First-principles data

An ordered monolayer of the thiol C12H26S (R-SH → RS* + H*, R = dodecyl, H* on a surface anion) on uncoated GaN(10-10) substrate (areal density 2.43 nm⁻², 2-molecule supercell) was studied in rev-vdW-DF2, where its number of gauche bonds in the tails equals 0 per cell, its mean number of bonds to the surface equals 1 per molecule and its mean bond length from the molecule's S to the surface's Ga equals 2.29 Å.
Within r2SCAN + SOC, Sr2Pd3P3 (space group Immm) (r2SCAN structure, axes a < b < c) is found to have a ballistic conductance per area (across the (111) plane) of 0.320 ×10¹⁵ S/m².
Within DD-PBE0, an O vacancy in amorphous InGaZnO4 of low density (5.53 g/cm³) (Fermi level at the conduction band minimum, against ½O2) (remark: a learned potential made the glass; not checked against measurements) is found to have a standard deviation over samples of the formation energy at the most stable site (charge +2) of 0.16 eV and a standard deviation over samples of the formation energy at the most stable site (charge 0) of 0.17 eV.
An O atom (bonded to 3 In and 1 Zn at 1.98 to 2.28 Å) in non-crystalline In–Ga–Zn oxide with [In]:[Ga]:[Zn] = 3:1:2 (quenched structure 6, no defects) was studied in r2SCAN with semicore states (remark: such values missed their lab check; a learned potential made the glass), where its quadrupole coupling C_Q of ¹⁷O equals 2.33 MHz.
The recoil ejection of O from the surface of initially bare TiN(100), then modified (N replaced by 2 O: 5.6 per nm²) (kick along the outward normal to the O atom, which has 2 O-Ti bonds to the surface and lies 0.02 Å below the highest atom, 0.71 nm² cell at 0 K, one trajectory after a recoil of 11.93 eV) was studied in r2SCAN molecular dynamics, where its kinetic energy of the O along the normal (at 43.87 fs) equals 2.46 eV, its kinetic energy of the O along the normal (at 53.8 fs) equals 1.96 eV and its kinetic energy of the O along the normal (at 64.36 fs) equals 1.66 eV.
The reaction N-H* + SiHCl3 → N-SiCl3* + H2 on amorphous Si3N4 with 4.3 NH2 and 4.3 NH per nm² (1.16 nm² cell, gas at 10 Pa) was studied in transition-state theory on optB88-vdW//r2SCAN+rVV10 (remark: r2SCAN+rVV10 missed its lab check on sticking probabilities; includes a surface proton's move; its edge-sharing tetrahedra may be unusually reactive; one patch of a glass that a learned potential made; other bonds change too; the slab has a lower form; with estimated vibrations), where its log10 of the net rate per site in s⁻¹, ignoring competing reactions (150 °C) equals -1.6, its log10 of the net rate per site in s⁻¹, ignoring competing reactions (250 °C) equals -1.5, its log10 of the net rate per site in s⁻¹, ignoring competing reactions (350 °C) equals -1.5 and its log10 of the net rate per site in s⁻¹, ignoring competing reactions (450 °C) equals -1.4.
Within transition-state theory on r2SCAN+rVV10, the etch step *WO2 + *F → WO2F(g) (the W is an adatom, and takes F from the terrace) on W(110) whose terrace holds 3.5 F atoms per nm² (simulation cell with a 1.13 nm² cross-section parallel to the surface) (remark: not checked against measurements; a higher saddle may lie on the way; the products lie above the transition state) is found to have a log10 of the rate constant of crossing the barrier in s⁻¹ (25 °C) of -4.1, a log10 of the rate constant of crossing the barrier in s⁻¹ (250 °C) of 3.1 and a log10 of the rate constant of crossing the barrier in s⁻¹ (600 °C) of 6.9.
Within rev-vdW-DF2, the reaction Ru(EtCp)2* + H* → Ru(EtCp)* + EtCpH* on Ru(0001) precovered with 5.0 H per nm² (1.59 nm² cell, EtCpH: 1-ethylcyclopentadiene) (remark: this method missed its lab check on clean surfaces' barriers; the search may have missed a lower arrangement of the layer; only an estimate, as no saddle converged) is found to have an activation barrier from the separately adsorbed reactants of 1.94 eV.